formula; system; functional; remark; ¹⁷O NMR quadrupolar coupling parameter C_Q [MHz]
amorphous InGaZnO4 with a low mass density of 4.75 g cm⁻³; O atom (bonded to 2 In and 1 Ga at 1.83 to 2.21 Å), defect-free quenched configuration #8; HSE06 on r2SCAN geometries; "such values missed their lab check; a learned potential made the glass"; 5.53